First-principles data

According to DFT (PBEsol), trigonal Cd<sub>2</sub>PI in P3m1, trigonal (remark: doubtful: the gap is so narrow that the bands may be crossed or inverted) has a calculated minimum direct band gap of 0.042 eV.
According to HSEsol, hexagonal CaGa<sub>2</sub>P<sub>2</sub> in P6<sub>3</sub>/mmc, hexagonal has a calculated minimum direct band gap of 1.370 eV.
According to HSE06@PBE, tetragonal AlB<sub>2</sub>N<sub>3</sub> in I-4m2, tetragonal has a calculated minimum direct band gap of 5.015 eV.
At the DFT (PBE) level, tetragonal ordered InP<sub>0.5</sub>As<sub>0.5</sub> (110) in I-42d, tetragonal (17.2 Å thick) shows a calculated minimum direct band gap of 0.584 eV.
At the PBE0@PBE level, the (010) surface of SnGe2N4 in P21/m (6.4 Å film) shows a calculated minimum direct band gap of 2.243 eV.
At the HSEsol level, the (110) surface of zinc-blende SiGe in F-43m (9.8 Å film, hydrogen-capped) shows a calculated minimum direct band gap of 1.652 eV.
According to HSE06 hybrid DFT, orthorhombic InAl<sub>2</sub>SbAs<sub>2</sub> (100) in Imm2, orthorhombic (10.5 Å thick) has a calculated minimum direct band gap of 1.547 eV.
At the HSE06@PBE level, the (010) surface of Ge4SSeTe2 in Cm (10.0 Å film) shows a calculated minimum direct band gap of 1.131 eV.
At the PBE+D3(BJ) level, a 2D sheet of rhombohedral SrSbSe<sub>3</sub> in R-3, rhombohedral (2 monolayers) shows a calculated minimum direct band gap of 1.594 eV.
According to DFT (PBE), trigonal InGaAlAs<sub>3</sub> (11-20) in P3m1, trigonal (6.2 Å thick) has a calculated minimum direct band gap of 0.698 eV.
According to optB88-vdW, a 2D sheet of 1T-HfS<sub>2</sub> in P-3m1, trigonal (3 monolayers) has a calculated minimum direct band gap of 1.940 eV.
At the PBE0@PBE level, a thin (110)-oriented layer of InSb (ca. 9 Å thick, outermost antimony exchanged for arsenic) shows a calculated minimum direct band gap of 1.790 eV.
At the r2SCAN meta-GGA level, hexagonal WSn<sub>2</sub> in P6<sub>2</sub>22, hexagonal shows a calculated minimum direct band gap of 0.558 eV.
At the DFT-LDA level, trigonal ordered Ga<sub>0.5</sub>In<sub>0.5</sub>Sb (11-20) in P3m1, trigonal (4.4 Å thick) shows a calculated minimum direct band gap of 1.212 eV. Measurements on bulk Ga0.5In0.5Sb (alloy, F-43m) find a band gap of 0.34 eV.
According to DFT (PBE), rhombohedral NaLaOSe (11-20) in R3m, rhombohedral (8.0 Å thick) has a calculated minimum direct band gap of 2.350 eV.
According to DFT (PBEsol), the (110) surface of RbKCl2 in P4/mmm (9.4 Å film) has a calculated minimum direct band gap of 4.962 eV.
At the optB88-vdW level, a 2D sheet of orthorhombic ordered W<sub>0.5</sub>Mo<sub>0.5</sub>Se<sub>1.5</sub>Te<sub>0.5</sub> in Pmc2<sub>1</sub>, orthorhombic (1-layer-thick film) shows a calculated minimum direct band gap of 1.351 eV.
At the HSE06@PBE level, monoclinic ordered Ga<sub>0.75</sub>Al<sub>0.25</sub>P<sub>0.5</sub>As<sub>0.5</sub> (010) in Cm, monoclinic (9.9 Å thick) shows a calculated minimum direct band gap of 1.868 eV.
At the vdW-DF-cx level, 1T-SnSe<sub>2</sub> shows a calculated minimum direct band gap of 0.835 eV. In experiments on SnSe2 (P-3m1), the smallest direct gap is 1.97 eV (CdI2 type, single crystal, 77 K, allowed direct transitions, optical absorption edge).
At the HSE06 hybrid DFT level, the (100) surface of Li3Cl2I in I4/mmm (3.9 Å film) shows a calculated minimum direct band gap of 4.413 eV.
At the DFT-LDA level, rhombohedral InCu<sub>3</sub>O<sub>2</sub> (0001) in R-3m, rhombohedral (6.5 Å thick) shows a calculated minimum direct band gap of 0.916 eV.
According to DFT (PBE), orthorhombic ordered Ge<sub>0.5</sub>Si<sub>0.5</sub>O<sub>2</sub> (110) in C222<sub>1</sub>, orthorhombic (10.0 Å thick) has a calculated minimum direct band gap of 3.843 eV.
At the DFT-LDA level, the (100) surface of Zn3SSe2 in Cmc21 (17.6 Å film) shows a calculated minimum direct band gap of 1.731 eV.
At the DFT (PBEsol) level, tetragonal Si<sub>3</sub>GeSn<sub>2</sub> (100) in I-4m2, tetragonal (4.1 Å film with H-terminated surfaces) shows a calculated minimum direct band gap of 1.366 eV.